First-principles data

crystal, case, theory, Hirshfeld atomic charge of Sb [e], least positive Hirshfeld charge on one methanethiolato ligand [e], most positive Hirshfeld charge on one methanethiolato ligand [e]
gaseous Sb(SMe)3, name: tris(methanethiolato)antimony, ωB97X-D3(BJ), 0.29, -0.12, -0.08